{"formula": "BaSrCa4P4", "sg": "C2/m", "xc": "HSE06 hybrid DFT", "mean separation ⟨d⟩ between barium and its 6 closest neighbors [Å]": 3.362, "mean separation ⟨d⟩ between strontium and its 6 closest neighbors [Å]": 3.336}
{"formula": "BaCaPdO4", "sg": "P2/m", "xc": "HSE06 hybrid DFT", "mean separation ⟨d⟩ between barium and its 6 closest neighbors [Å]": 2.637, "mean separation ⟨d⟩ between calcium and its 6 closest neighbors [Å]": 2.337}
{"formula": "Ba2Sr2SbBr5", "sg": "Immm", "xc": "r2SCAN meta-GGA", "mean separation ⟨d⟩ between barium and its 6 closest neighbors [Å]": 3.348}